[r2SCAN+rVV10] C₃₄H₃₀O₈ (space group P-1, No. 2): electron effective mass along a direction 18° from [100] = 0.33 m_0, electron effective mass at 6° from the c axis = 5.8 m_0